| formula | symmetry | case | method | substitution energy [eV] |
|---|---|---|---|---|
| CoCuIn2 | P6/mmm | Cd at the In position (next to 6 Cu), substituted fraction x = 1/18 | r2SCAN+rVV10 | 0.2 |